DFT results

formula  system  method  remark  result
5-layer stack of BN in Ab Ca Bc Ca Ab stacking  stacking written from the bottom layer up, anion sites capitalized  HSE06 on r2SCAN+rVV10 geometries  not checked against measurements  site-averaged electrostatic potential difference φ_2 − φ_1 (layers indexed bottom to top) -91.1 mV; site-averaged electrostatic potential difference φ_3 − φ_2 (layers indexed bottom to top) -113.5 mV; site-averaged electrostatic potential difference φ_4 − φ_3 (layers indexed bottom to top) 113.5 mV; site-averaged electrostatic potential difference φ_5 − φ_4 (layers indexed bottom to top) 91.1 mV
5-layer stack of MoS2 in AbA BcB CbC BcB CbC stacking  stacking written from the bottom layer up, anion sites capitalized  r2SCAN+rVV10  not checked against measurements  site-averaged electrostatic potential difference φ_2 − φ_1 (layers indexed bottom to top) -47.6 mV; transferred electron density Δn from layer 1 (lower) to layer 2 (upper) 1.70 ×10¹² cm⁻²; site-averaged electrostatic potential difference φ_3 − φ_2 (layers indexed bottom to top) -1.0 mV; transferred electron density Δn from layer 2 (lower) to layer 3 (upper) -0.02 ×10¹² cm⁻²; site-averaged electrostatic potential difference φ_4 − φ_3 (layers indexed bottom to top) -0.2 mV; transferred electron density Δn from layer 3 (lower) to layer 4 (upper) 0.00 ×10¹² cm⁻²